First-principles data

PBE0-D3(BJ) on r²SCAN+rVV10 geometries run on low-k organosilicate glass (SiCOH) with a 1:1 CH3:Si ratio (Si22C22O33H66 supercell), reaction Si-O + HCl → Si-Cl + H-O of one molecule with one Si-O bond, for one representative 1.63 Å Si–O bond, attacked Si coordinated by 3 O and 1 C, leaving O by 2 Si, Si–O–Si angle 133° (remark: the same calculation in r2SCAN+rVV10 missed its lab check on reaction energies; the glass is a bond-switching model) finished: reaction energy (from the free gas and the empty glass, negative if favourable) = 0.34 eV
transition-state theory on HSE06-D3(BJ)//r²SCAN+rVV10 run on a-SiO2 slab with 4.1 surface OH per nm², reaction O-H* + SiH(NMe2)3 → O-SiH(NMe2)2* + HNMe2 (SiH(NMe2)3 = tris(dimethylamino)silane), 1.45 nm² surface unit cell, gas-phase pressure of 10 Pa (remark: r2SCAN+rVV10 missed its lab check on sticking probabilities; one patch of a glass that a learned potential made; the slab has a lower form) finished: Arrhenius activation energy of the reaction from the adsorbed state (250 °C) = 0.78 eV, log10 of the rate constant of the reaction from the adsorbed state in s⁻¹ (250 °C) = 4.8, log10 of the reverse rate constant in s⁻¹ (250 °C) = 2.8, log10 of the reaction probability per collision (250 °C) = -3.1
r²SCAN+rVV10//rev-vdW-DF2 run on cleavage of chlorine from surface-bound TaCl5, with TaCl4 and Cl both staying adsorbed, on Al3Ta(110) terminated by aluminum (remark: the same calculation in rev-vdW-DF2 missed its lab check; the program warned about an electronic state) finished: activation barrier from the adsorbed reactant = 0.36 eV, energy of the transition state relative to the gas-phase reactant = -2.21 eV
HSE06-D3(BJ)//r²SCAN+rVV10 run on H-Si(110) surface with each top Si atom singly terminated, etch step (*Si)(*SiH)SiF2 + H2O2(g) → (*Si)SiF2(OH) + *SiH(OH) (H2O2 breaking the Si-Si chain bond; once the site has reacted with 1 HF), computational cell spanning 1.25 nm² in the surface plane (remark: its k-points omit Γ, so the gap may be too wide) finished: theoretical gap of the thin slab with its surface states (before the step) = 2.49 eV, highest occupied level of the slab (before the step, relative to vacuum) = -5.75 eV, lowest unoccupied level of the slab (before the step, relative to vacuum) = -3.26 eV, theoretical gap of the thin slab with its surface states (after the step, with any gaseous product gone) = 2.47 eV, highest occupied level of the slab (after the step, with any gaseous product gone, relative to vacuum) = -5.56 eV, lowest unoccupied level of the slab (after the step, with any gaseous product gone, relative to vacuum) = -3.09 eV
r²SCAN+rVV10//PBE0-D3(BJ) run on the gas-phase reaction Al(C2H5)2(CH3) → Al(C2H5)2 + CH3 (remark: not checked against measurements) finished: reaction enthalpy at 298 K = 319.6 kJ/mol
LAK on r²SCAN geometries run on 4H-SiC (P63mc) with B on 0.781% of the C sites (3.8×10²⁰ cm⁻³), periodic array of neutral dopants, site beside 4 Si (quasi-cubic), at the undoped r2SCAN lattice, site symmetry 3m, no spin-orbit coupling (remark: not checked against measurements; another form is close in energy, and other methods may prefer it; its carriers are neither clearly free nor bound; the valence band edge is ill-defined) finished: theoretical mean energy of the majority-spin impurity band in the gap (above the valence band edge) = 0.06 eV, theoretical bottom of the majority-spin impurity band in the gap (above the valence band edge) = -0.10 eV, theoretical top of the majority-spin impurity band in the gap (above the valence band edge) = 0.15 eV, filling of the majority-spin impurity band in the gap = 85 %, share on B of the majority-spin impurity band in the gap = 13 %, share on B's neighbors of the majority-spin impurity band in the gap = 13 %
r²SCAN+rVV10 run on a rearranged form of amorphous HfO2 with F, after replacing 5.0 O per nm² by 2 F each, 1.20 nm² cell (remark: a rebuilt layer, which a real surface needn't reach; one patch of a glass that a learned potential made) finished: number of broken back bonds in the cell = 1
scalar-relativistic r²SCAN run on Ca + W system (two neutral atoms in free space), projectile: Ca, target: W at rest, energy: lab frame, scattering: classical, potential: repulsive part, state: lowest found (remark: not checked against measurements) finished: nuclear stopping cross section (at 122 eV) = 150 eV Å², nuclear stopping cross section (at 365 eV) = 283 eV Å², nuclear stopping cross section (at 1218 eV) = 520 eV Å², nuclear stopping cross section (at 3654 eV) = 818 eV Å²
DFT (r2SCAN) run on a-InGaZnO4 model prepared by cooling at 270 K/ps, In atom (bonded to 5 O; 3.03 Å from the defect) at interstitial H (charge -1; as H on metal; nearest metals Ga at 1.7 Å, Zn at 1.8 Å, Zn at 2.6 Å, In at 3.0 Å and Ga at 3.1 Å) (remark: such values missed their lab check, which had only other elements; a learned potential made the glass; usually not the lowest form at this charge; the sign means little, as η is near 1) finished: quadrupole coupling C_Q of ¹¹⁵In = 218 MHz, field-gradient asymmetry η = 0.97
hybrid DFT (HSE06) run on monoclinic zirconium(IV) oxide, Li_Zr defect, spin magnetic moments of 1 and 0 μB in charge states 0 and -1, respectively finished: transition level above valence band (0/-1) = 1.61 eV, transition level below conduction band (0/-1) = 3.68 eV
ωB97M-V//PBE0-D3(BJ) run on gas-phase reaction SiMe3(O2CH) → SiHMe3 + CO2 (remark: not checked against measurements) finished: activation enthalpy at 298 K (one step) = 234.9 kJ/mol, Gibbs energy of activation at 298 K and 1 bar (one step) = 237 kJ/mol, Gibbs energy of activation at 500 K and 1 bar (one step) = 238 kJ/mol, Gibbs energy of activation at 700 K and 1 bar (one step) = 240 kJ/mol
hybrid DFT (HSE06) run on near-interface O vacancy in SiO2/Si3N4, site in the amorphous Si3N4 film, 0.2 Å off interface 1, CN = 2 (Si) (remark: one site in one model; the carrier is trapped on other atoms nearby; this method missed its lab check) finished: transition level above valence band of amorphous Si3N4 (0/-1) = 3.44 eV, transition level below conduction band of amorphous Si3N4 (0/-1) = 1.00 eV, transition level above valence band of amorphous SiO2 (0/-1) = 5.86 eV, transition level below conduction band of amorphous SiO2 (0/-1) = 1.61 eV
PBEsol on rescaled r²SCAN geometries run on cubic nickel monoaluminide (NiAl) (Pm-3m, #221), freestanding [100]-oriented nanowire, 0.46 nm in diameter,, Al2Ni2 per period, 4 atoms in total (remark: the relaxation wasn't fully converged; its moments gain little, and may vanish with more k-points) finished: largest atomic magnetic moment = 0.05 μB, lowest atomic magnetic moment (negative if opposed to the largest) = 0.01 μB, net sum of the atomic magnetic moments (per 4-atom cell) = 0.12 μB
DFT (r2SCAN) run on Gd-substituted polar orthorhombic HfO2 with Gd on 6.25% of cation sites and 1.56% of the O sites vacant to compensate it, (111) film, εxx = εyy = +3%, single SQS cell (Hf30Gd2O63) (remark: not checked against measurements) finished: lattice constant a = 5.338 Å, lattice constant b = 5.124 Å, lattice constant c = 5.133 Å
HSE06 ΔSCF run on amorphous HfO2 on amorphous InGaZnO4, added F atom (bonded to 1 Ga at 1.88 Å and 1 In at 2.27 Å with an angle of 128°; 2.6 Å into the amorphous InGaZnO4 from the interface) at an O vacancy with added F (charge +1; 2.6 Å into the amorphous InGaZnO4 from the interface) in a stack (remark: atoms' shifts narrowly missed their lab check; one small model of the interface; includes a wider rearrangement of the stack) finished: core-level F 1s binding energy (from the valence band maximum of amorphous InGaZnO4, calibrated to one measured line) = 683.14 eV
hybrid DFT (HSE06) run on β-Si3N4 (P63/m), Mg on Si's site next to O on N's site, charge 0, spin 1/2, on the N site with 3 Si at a mean 1.74 Å, about C1 symmetry, nucleus: Mg with 3 N at 1.91 to 2.00 Å and 1 O at 1.96 Å, part of the defect, 2.0 Å from the atom with the most spin finished: net spin on the atom (in its Voronoi cell) = -0.001 electrons, net s spin on the atom (in its PAW sphere) = -0.001 electrons, net p spin on the atom (in its PAW sphere) = -0.001 electrons
r²SCAN+rVV10 on rescaled rev-vdW-DF2 geometries run on As_Si in CoSi2(111) (Si termination, depth 1.5 Å) (remark: the same calculation in rev-vdW-DF2 missed its lab check on pure metals; the thin clean slab is slightly more stable with its upper planes slid) finished: substitution energy (As taken from gaseous AsH3 minus 3/2 H2, Si returned to solid Si) = 0.09 eV, segregation energy (from the like site 6.1 Å deep, negative if this site is favored) = -0.02 eV
r²SCAN+rVV10//rev-vdW-DF2 run on the reaction WO(OH)* → WO2* + H* on Si-terminated tetragonal WSi2(112) (remark: the same calculation in rev-vdW-DF2 missed its lab check) finished: activation barrier from the adsorbed reactant = 1.09 eV
PW6B95-D3(BJ)//ωB97X-D3(BJ) run on oxidative addition of HI to Ir(acac)(CO)2 to form IrH(acac)I(CO)2 in the gas phase, acac: acetylacetonate (remark: the same calculation in ωB97M-V missed its lab check on transition metals' reaction enthalpies; the path may end in a higher isomer of the product) finished: reaction enthalpy at 298 K = -66.7 kJ/mol
RPBE on rescaled rev-vdW-DF2 geometries run on As substituting for one Nb atom at a depth of 3.3 Å in Si-terminated NbSi2(10-12) (remark: the same calculation in rev-vdW-DF2 missed its lab check on pure metals; metastable, as a structure with a displaced host atom lies lower; reference state: metastable, as a structure with a displaced host atom lies lower) finished: segregation energy (from the like site 4.1 Å deep, negative if this site is favored) = -0.26 eV
harmonic transition-state theory on RPBE//rev-vdW-DF2 run on Al(C2H5)2(ads) + TiBr4(ads) → Al(C2H5)2Br(ads) + TiBr3(ads) on Al-terminated γ-TiAl(110) (remark: may include the slab's own magnetism; the program warned about an electronic state; a reactant or product has no intact minimum) finished: log10 of the backward rate constant in s⁻¹ (300 °C, per site at unit coverages) = 10.0
r²SCAN+rVV10 run on wz-Zn0.67Mg0.33O with a cation-site Ca concentration of 4.17%, cell and ions relaxed to zero stress, single Zn30Mg16Ca2O48 SQS cell (remark: this method missed its lab check) finished: optical permittivity perpendicular to c = 3.62, optical permittivity along c = 3.68
PBE0-D3(BJ)//ωB97X-D3(BJ) run on post-reaction complex of the gas-phase protolysis InCl3 + HI → InCl2I + HCl, multiplicity: singlet (remark: not checked against measurements) finished: enthalpy at 298 K relative to the separated reactants = -62.7 kJ/mol
LAK on r²SCAN geometries run on amorphous In-Ga oxide (In:Ga = 2:1), In atom (bonded to 5 O; to 6 O without the defect; 2.43 Å from the defect) at an O vacancy (charge +2; the missing O was bonded to 1 In and 2 Ga; nearest metals Ga at 2.3 Å, Ga at 2.4 Å, In at 2.4 Å, Ga at 3.1 Å and Ga at 3.1 Å) (remark: such values missed their lab check, which had only other elements; a learned potential made the glass; the structure isn't a minimum in HSE06; includes a lasting rearrangement of the glass) finished: quadrupole coupling C_Q of ¹¹⁵In = 218 MHz